{"compound": "rhombohedral BTO", "space_group": "R3m", "system": "Ta_{Ba}", "method": "DD-RSH-CAM", "remark": "this charge state isn't settled", "r_min(Ta–O), charge state q = +3 [Å]": 1.89, "off-center displacement of Ta (charge state +3) [Å]": 1.01, "r_min(Ta–O), charge state q = +2 [Å]": 1.88, "off-center displacement of Ta (charge state +2) [Å]": 0.99}
{"compound": "homogeneous gas reaction in which Ru(CH2CHCHCH2)(CO)2 oxidatively adds CH3CH2I to afford Ru(CH2CHCHCH2)(C2H5)I(CO)2", "method": "ωB97X-D3(BJ)", "remark": "the path may end in a higher isomer of the product", "ΔSr(T = 298 K, P = 1 bar) [J/(mol K)]": -183.5, "vibrational zero-point term in ΔrH [kJ/mol]": 5.8}
{"compound": "substitutionally Ge-doped MgZnO2 (Pmc21, 12.5% of Mg sites, 2.6×10²¹ cm⁻³)", "system": "ordered alloy, periodic array of neutral dopants, at the undoped r2SCAN lattice, no spin-orbit coupling", "method": "HSE06 on r2SCAN geometries", "remark": "not checked against measurements; the host is distorted throughout the cell; the valence band edge is ill-defined", "theoretical mean position of the second-lowest impurity band in the band gap with respect to the valence band top [eV]": 1.76, "theoretical lowest energy of the second-lowest impurity band in the forbidden gap, measured from the valence-band maximum [eV]": 1.39, "theoretical top of the second-lowest impurity band in the gap above the valence band edge [eV]": 1.85, "occupation of the second in-gap impurity band counted up from the lowest [%]": 100, "Ge projection of the second impurity band up from the bottom of the gap [%]": 34, "germanium-neighbour weight of the 2nd-lowest impurity band in the gap [%]": 51}
{"compound": "Ca-Zr co-doped wurtzite AlN with 8.33% Ca and 8.33% Zr on the cation sites", "system": "(0001) film at +1% biaxial strain, one quasi-random Al40Ca4Zr4N48 cell, lowest unconstrained path found for polarization reversal in 48 formula units", "method": "r2SCAN+rVV10", "VTS per cation [Å^3]": 22.91, "axial ratio c/a at the transition state": 1.557, "theoretical E_gap (at the transition state) [eV]": 2.75}
{"compound": "reaction HfCp2Cl2* → HfCp2Cl* + Cl* on Hf/N-terminated HfN(100)", "method": "rev-vdW-DF2", "remark": "this method missed its lab check; the saddle has no imaginary mode on a rigid slab", "barrier height from the adsorbed reactant to the transition state [eV]": 0.63, "ETS relative to the gas-phase reactant [eV]": -1.13}
{"compound": "β-silicon nitride", "space_group": "P63/m", "system": "(C_{Si} + C_{Si}) complex, net spin 1 μB at charge -1 and 0 μB at charge -2, in a metastable form at charge -1", "method": "HSE06", "remark": "one charge is never the lowest (negative U)", "generalised configuration coordinate offset ΔQ between the -1 and -2 charge states [amu^½ Å]": 1.00, "largest single-atom relaxation between charge states -1 and -2 [Å]": 0.10}
{"compound": "Re", "space_group": "P63/mmc", "system": "Li migration by the vacancy mechanism, on Re's site, paired with a vacancy of Re", "method": "RPBE on r2SCAN geometries", "remark": "not checked against measurements", "activation energy for migration in three dimensions [eV]": 1.61, "E_saddle,max (solute hops) − E_min (solute–vacancy pair) [eV]": 0.84, "solute–vacancy binding energy (positive = attractive) [eV]": 0.15}
{"compound": "Si(100)-(2×1), with one F on each dimer atom", "system": "etch step (*Si)2(*SiF)SiF → the surface without it + SiF2(g) (SiF2 leaving, with its neighbour's F; doped with As; As in place of a subsurface Si, two bonds from the site), 1.18 nm² cell", "method": "r2SCAN+rVV10", "remark": "for the first to leave a perfect terrace; for very heavy doping, and the dopant's effect is uncertain by about 0.1 eV", "outward dipole difference per cell, μ_final − μ_initial, between the surfaces after and before the step, with any gaseous product desorbed [e Å]": 0.11}
{"compound": "gas-phase formation of PtH2(CO)2 and AlH2Cl from PtHCl(CO)2 and AlH3 via ligand exchange", "method": "collision theory for hard spheres 5 Å across", "remark": "not checked against measurements; no saddle was found, and the real rate may be far lower", "log10 of an upper limit on the rate constant (cm³ molecule⁻¹ s⁻¹) at 100 °C in the high-pressure limit": -9.4, "log10 of an upper limit on the rate constant (cm³ molecule⁻¹ s⁻¹) at 200 °C in the high-pressure limit": -9.3, "log10 of an upper limit on the rate constant (cm³ molecule⁻¹ s⁻¹) at 300 °C in the high-pressure limit": -9.3, "log10 of an upper limit on the rate constant (cm³ molecule⁻¹ s⁻¹) at 400 °C in the high-pressure limit": -9.2}
{"compound": "the reaction AlH(CH3)2* → AlH(CH3)* + CH3* on Al/Co-terminated CoAl(110) precovered with 6.6 CO per nm²", "system": "0.91 nm² cell", "method": "RPBE//rev-vdW-DF2", "remark": "this method puts whole depositions too far uphill", "energy change of the surface reaction, each species adsorbed on its own [eV]": -0.20}
{"compound": "an O vacancy with added H near the interface of Al2SiO5 on GaN(0001)", "system": "0.8 Å into the amorphous Al2SiO5 from interface 1, the Ga face, (0001), of GaN against Al2SiO5", "method": "r2SCAN", "remark": "one site in one model; the passivant doesn't stay bonded at the defect; this method missed its lab check", "O-H bond distance, charge state +3 [Å]": 0.983, "ν̃_harm(O-H), charge state +3 [cm⁻¹]": 3394, "anharmonic O-H stretch LVM frequency, charge state +3 [cm⁻¹]": 3136, "harmonic O–deuterium stretch wavenumber, q = +3 [cm⁻¹]": 2471, "anharmonic O-D stretch wavenumber at charge state +3 [cm⁻¹]": 2334}
{"compound": "chlorine transfer to the surface (SiH3Cl* → SiH3* + Cl*) on tetragonal WSi2(112) with Si termination and an initial Si adatom density of 14.5 nm⁻²", "system": "1.24 nm² cell", "method": "harmonic transition-state theory on optB88-vdW//rev-vdW-DF2", "remark": "the same calculation in rev-vdW-DF2 missed its lab check on clean surfaces' barriers; the search may have missed a lower arrangement of the layer", "log10 of the fraction of gas-phase collisions with the surface that lead to reaction at 300 °C": -2.9}